Compound  Space group  System  Method  Remark  Result
In4 S1 Se3  #6  -  LDA  doubtful: the gap is so narrow that the bands may be inverted  electron band mass 0.06 m0
B1 Ba1 F2 In1 O3  #190  neutral Ba-site vacancy, 48-atom supercell  r²SCAN  -  net spin magnetic moment per cell 2 μB; largest local spin magnetic moment μ_spin 0.081 μB
Ge1 Hf4 O16 Si2 Sn1  #115  neutral native O interstitial, 24-atom cell, μ_i = μ_i(pure element)  MACE-MPA-0 (machine-learned potential)  -  energy of formation 2.07 eV
Ag2 O6 Sb1 Ta1  #148  -  AM05  -  polycrystalline transverse sound velocity 2.885 km s⁻¹; Debye characteristic temperature from elastic data 419.4 K
GaP  P3m1  O substituting for P, 1 in 18  PBE  -  lattice parameter a 3.858 angstrom; lattice parameter c 6.341 angstrom; mean distance between the dopant and its 4 nearest neighbours 2.167 angstrom; ΔV_atom/V_atom -2.004 %
Hg2PBr  R3m  -  PBE+D4  -  lowest q = 0 optical phonon frequency ν_opt (minus sign if imaginary) 15.54 1/cm
AlAsO4  P3121  -  revPBE+D3(BJ)  -  computed band-gap energy 3.97 eV
Hf2 S2 Se4 Zr1  #8  -  MACE-MPA-0+D3(BJ) (machine-learned potential)  -  lowest q = 0 optical phonon frequency ν_opt (minus sign if imaginary) 50.26 1/cm